Simulation summary

Crystal; Symmetry; System; Functional; Remark; Result
ordered ZnS0.5Te0.5; No. 156; uniaxial strain ∥ [0001]: -1.5%; N12; -; "E_strained − E_unstrained 2.003 meV/atom; σ_uniaxial (tensile > 0) -1.599 GPa"
Mn2AlB2 MAB phase; Cmmm; +3% biaxial strain in the (001) plane; HSEsol; -; "E_strained − E_unstrained 33.72 meV/atom; mean biaxial stress (tension positive) 12.49 GPa"
KCdSbCl6; No. 149; ε_biax = -1% in the (0001) plane; optPBE-vdW; -; "E_strained − E_unstrained 0.846 meV/atom; mean biaxial stress (tension positive) -0.358 GPa"
AlB2N3; No. 186; ε_biax = -0.5% in the (0001) plane; r²SCAN; -; "E_strained − E_unstrained 0.959 meV/atom; mean biaxial stress (tension positive) -3.644 GPa"
L12 TiPt3; Pm-3m; +1% uniaxial strain along [111]; EAM (force field); -; "E_strained − E_unstrained 0.790 meV/atom; σ_uniaxial (tensile > 0) 1.596 GPa"
InAl5As3P3; P3m1; -3% biaxial strain in the (0001) plane; GGA-PBEsol; -; "E_strained − E_unstrained 21.44 meV/atom; mean biaxial stress (tension positive) -5.302 GPa"
BeGaAlSe4; No. 82; ε_biax = -0.8% in the (001) plane; r²SCAN; -; "E_strained − E_unstrained 0.763 meV/atom; mean biaxial stress (tension positive) -0.688 GPa"
CoPd3; No. 123; +2% equibiaxial strain in (001), other strain components zero; SOGGA; doubtful; E_strained − E_unstrained 14.09 meV/atom
2H-WS2; -; uniaxial strain ∥ [11-20]: +2%; rev-vdW-DF2; -; "E_strained − E_unstrained 4.715 meV/atom; σ_uniaxial (tensile > 0) 4.223 GPa"
alpha-PbO2; -; +1% uniaxial deformation along [100], cell otherwise fixed; r²SCAN; -; "E_strained − E_unstrained 0.840 meV/atom; σ_uniaxial (tensile > 0) 1.948 GPa"
β-Si3N4; -; +1.5% equibiaxial strain in (0001), other strain components zero; r2SCAN+rVV10; -; "E_strained − E_unstrained 8.695 meV/atom; mean biaxial stress (tension positive) 9.137 GPa"
9R perovskite BaSiO3; -; uniaxial strain ∥ [1-100]: -3%; rigid-ion Morse (force field); -; "E_strained − E_unstrained 5.768 meV/atom; σ_uniaxial (tensile > 0) -5.054 GPa"
BiO2; No. 15; uniaxial strain ∥ [100]: -2.4%; vdW-DF3-opt2; -; "E_strained − E_unstrained 3.729 meV/atom; σ_uniaxial (tensile > 0) -3.313 GPa"
Pb4SnS4Se; R-3m; -1% biaxial strain in the (0001) plane; PET-MAD-S 1.6 (machine-learned potential); -; "E_strained − E_unstrained 1.182 meV/atom; mean biaxial stress (tension positive) -0.700 GPa"
Ge2Si; No. 141; +2% equibiaxial strain in (110), other strain components zero; GGA-PBEsol; -; "E_strained − E_unstrained 9.192 meV/atom; mean biaxial stress (tension positive) 3.275 GPa"
HfSnPt2Se8; No. 10; +2.4% uniaxial deformation along [100], cell otherwise fixed; r2SCAN+D3(BJ); -; "E_strained − E_unstrained 4.795 meV/atom; σ_uniaxial (tensile > 0) 2.671 GPa"
2H-WSe2; -; uniaxial strain ∥ [11-20]: +1.5%; rev-vdW-DF2; -; "E_strained − E_unstrained 2.458 meV/atom; σ_uniaxial (tensile > 0) 2.562 GPa"
In3Al2P2As3; R3m; +0.5% biaxial strain in the (0001) plane; r²SCAN; -; "E_strained − E_unstrained 0.568 meV/atom; mean biaxial stress (tension positive) 0.719 GPa"
CdI2-type HfS2; -; ε_biax = -0.75% in the (0001) plane; r2SCAN+rVV10; -; "E_strained − E_unstrained 1.549 meV/atom; mean biaxial stress (tension positive) -1.396 GPa"
In2Ga2PAs3; No. 156; +3.6% uniaxial deformation along [0001], cell otherwise fixed; r²SCAN; -; "E_strained − E_unstrained 13.54 meV/atom; σ_uniaxial (tensile > 0) 4.635 GPa"
MnNi7; No. 225; ε_biax = -0.75% in the (001) plane; MACE-MPA-0 (machine-learned potential); -; "E_strained − E_unstrained 1.057 meV/atom; mean biaxial stress (tension positive) -2.061 GPa"
Ba2LaNbO6; No. 87; uniaxial strain ∥ [100]: +1.6%; r2SCAN+rVV10; -; "E_strained − E_unstrained 1.631 meV/atom; σ_uniaxial (tensile > 0) 2.045 GPa"
cinnabar-type HgSe; No. 154; ε_biax = +3% in the (11-20) plane; r2SCAN+D3(BJ)-ATM; -; "E_strained − E_unstrained 6.313 meV/atom; mean biaxial stress (tension positive) 1.169 GPa"
YSc2In2N5; No. 8; ε_biax = +4.5% in the (001) plane; r²SCAN; -; "E_strained − E_unstrained 48.13 meV/atom; mean biaxial stress (tension positive) 11.82 GPa"
Sr2TeBr2; No. 166; uniaxial strain ∥ [0001]: +1.5%; rev-vdW-DF2; -; "E_strained − E_unstrained 0.382 meV/atom; σ_uniaxial (tensile > 0) 0.221 GPa"
GaBAs2; No. 156; +2.4% equibiaxial strain in (0001), other strain components zero; GGA-PBEsol; -; "E_strained − E_unstrained 13.54 meV/atom; mean biaxial stress (tension positive) 4.768 GPa"
Mn2CoSn; No. 216; uniaxial strain ∥ [111]: -2.4%; MACE-MPA-0 (machine-learned potential); -; "E_strained − E_unstrained 6.625 meV/atom; σ_uniaxial (tensile > 0) -6.686 GPa"
NiSn4; No. 139; ε_biax = -2.4% in the (001) plane; GGA-PBEsol; doubtful; E_strained − E_unstrained 14.41 meV/atom
Cd3HgSb4As4; No. 160; ε_biax = +1.5% in the (0001) plane; r²SCAN; doubtful; E_strained − E_unstrained 2.545 meV/atom
α-CaF2; -; shear strain of +2.25% between the [001] and [110] directions; vdW-DF; -; "E_strained − E_unstrained 0.663 meV/atom; τ_shear 0.649 GPa"
TiAu2; No. 139; ε_biax = +1.2% in the (100) plane; MACE-MPA-0 (machine-learned potential); -; "E_strained − E_unstrained 2.868 meV/atom; mean biaxial stress (tension positive) 2.169 GPa"
GaAl3Sb3As; No. 25; ε_biax = -0.75% in the (100) plane; revTPSS; -; "E_strained − E_unstrained 1.151 meV/atom; mean biaxial stress (tension positive) -0.886 GPa"